Simulation summary

r2SCAN meta-GGA run on NaCaPbNbO6 in F-43m finished: heat of formation = -2.2 eV/atom
r2SCAN meta-GGA run on Ca2LaPt2PdGa3 in Amm2 finished: calculated density = 8.330 g/cc, average nearest-neighbor distance = 2.779 angstrom, shortest bond length from Ca to its first coordination sphere = 2.960 angstrom, distance from calcium to the furthest atom in its first coordination sphere = 3.291 angstrom
HSE06+D3(BJ) run on monoclinic Pt3Se4Te2 in Cm finished: calculated energy band gap = 0.0 eV
r2SCAN meta-GGA run on orthorhombic Ag2BaSiSe2Te2 in Fmm2 finished: mean atomic volume = 29 Å^3/atom
r2SCAN meta-GGA run on SnSi2O6 in C222, P2 order with 67% unlike pairs finished: calculated density = 3.073 g/cc, average nearest-neighbor distance = 1.645 angstrom, a-axis length = 5.427 angstrom, b = 9.005 angstrom, c = 11.98 angstrom
HSE06 hybrid DFT run on trigonal PtFeF6 in P-31c, spin polarization neglected finished: calculated energy band gap = 2.5 eV
AM05 run on Au3Ag6In2 in C2/m (remark: doubtful: it includes the strain energy of another functional's geometry) finished: heat of formation = -0.1 eV/atom
r²SCAN+D3(BJ) run on orthorhombic ReTiV2S8 in Pmm2 finished: mean atomic volume = 18 Å^3/atom